{"formula": "SrCuO2(O2)", "sg": "P-1", "xc": "r2SCAN and HSE06", "electronic permittivity": 4.30, "ionic permittivity": 4.23, "refractive index": 2.07, "birefringence": 0.611, "reflectance below the gap": 0.122, "electronic polarisability [Å³ per formula unit]": 9.93}
{"formula": "BaSrV4N8 (barium strontium vanadium nitride)", "sg": "P-31m", "xc": "HSE06", "electronic permittivity": 7.10, "refractive index": 2.66, "birefringence": 0.578, "reflectance below the gap": 0.206, "electronic polarisability [Å³ per formula unit]": 33.1}
{"formula": "beta-pearl ash", "xc": "r2SCAN", "electronic permittivity": 2.29, "ionic permittivity": 4.41, "refractive index": 1.51, "birefringence": 0.123, "reflectance below the gap": 0.042, "electronic polarisability [Å³ per formula unit]": 6.68, "lab value": "K2CO3 (phase not stated): refractive index 1.531 (anisotropic crystal)"}
{"formula": "ThTa2O7 (thorium tantalum oxide)", "sg": "C2/m", "xc": "HSE06", "electronic permittivity": 4.64, "refractive index": 2.15, "birefringence": 0.139, "reflectance below the gap": 0.134, "electronic polarisability [Å³ per formula unit]": 16.4}
{"formula": "TcO3F (technetium trioxide fluoride)", "sg": "P2_1/c", "xc": "r2SCAN and r2SCAN+rVV10", "electronic permittivity": 3.56, "ionic permittivity": 3.56, "refractive index": 1.89, "birefringence": 0.199, "reflectance below the gap": 0.094, "electronic polarisability [Å³ per formula unit]": 7.15}
{"formula": "Ba2YMoO6 (barium yttrium molybdenum oxide)", "sg": "C2/m", "xc": "r2SCAN+U and HSE06", "electronic permittivity": 4.56, "ionic permittivity": 30.7, "refractive index": 2.13, "birefringence": 0.019, "reflectance below the gap": 0.131, "electronic polarisability [Å³ per formula unit]": 19.3}
{"formula": "Cr2Ti4O11 (chromium titanium oxide)", "sg": "P-1", "xc": "r2SCAN+U and HSE06", "electronic permittivity": 5.68, "ionic permittivity": 42.5, "refractive index": 2.38, "birefringence": 0.166, "reflectance below the gap": 0.167, "electronic polarisability [Å³ per formula unit]": 25.5}
{"formula": "La2MgPdO6 (lanthanum magnesium palladium oxide)", "sg": "P2_1/c", "xc": "HSE06", "electronic permittivity": 5.00, "refractive index": 2.24, "birefringence": 0.025, "reflectance below the gap": 0.146, "electronic polarisability [Å³ per formula unit]": 16.8}
{"formula": "SrZnB2O5", "sg": "C2", "xc": "r2SCAN", "electronic permittivity": 2.88, "ionic permittivity": 4.97, "refractive index": 1.70, "birefringence": 0.115, "reflectance below the gap": 0.067, "electronic polarisability [Å³ per formula unit]": 9.78}
{"formula": "Mg5SeS4", "sg": "I4/mmm", "xc": "HSE06", "electronic permittivity": 5.12, "refractive index": 2.26, "birefringence": 0.005, "reflectance below the gap": 0.150, "electronic polarisability [Å³ per formula unit]": 25.1}
{"formula": "AgCuAl2O4", "sg": "P-6m2", "xc": "r2SCAN", "electronic permittivity": 5.30, "ionic permittivity": 4.29, "refractive index": 2.30, "birefringence": 0.216, "reflectance below the gap": 0.155, "electronic polarisability [Å³ per formula unit]": 11.8}
{"formula": "Sr2ZnSnO5 (strontium zinc tin oxide)", "sg": "Cmc2_1", "xc": "HSE06", "electronic permittivity": 3.68, "refractive index": 1.92, "birefringence": 0.101, "reflectance below the gap": 0.099, "electronic polarisability [Å³ per formula unit]": 13.9}
{"formula": "YSiBO5", "sg": "P3_1", "xc": "HSE06", "electronic permittivity": 3.10, "refractive index": 1.76, "birefringence": 0.016, "reflectance below the gap": 0.076, "electronic polarisability [Å³ per formula unit]": 8.23}
{"formula": "Ag3RuO4 (silver ruthenium oxide)", "sg": "P4_122", "xc": "HSE06", "electronic permittivity": 8.04, "refractive index": 2.84, "birefringence": 0.008, "reflectance below the gap": 0.229, "electronic polarisability [Å³ per formula unit]": 17.9}
{"formula": "NaNdO2 (sodium neodymium oxide)", "sg": "I4_1/amd", "xc": "HSE06", "electronic permittivity": 3.46, "refractive index": 1.86, "birefringence": 0.012, "reflectance below the gap": 0.091, "electronic polarisability [Å³ per formula unit]": 6.65}
{"formula": "sodalite-type Ca4Al6O12Te", "xc": "HSE06", "electronic permittivity": 2.78, "refractive index": 1.67, "birefringence": 0.000, "reflectance below the gap": 0.063, "electronic polarisability [Å³ per formula unit]": 34.2}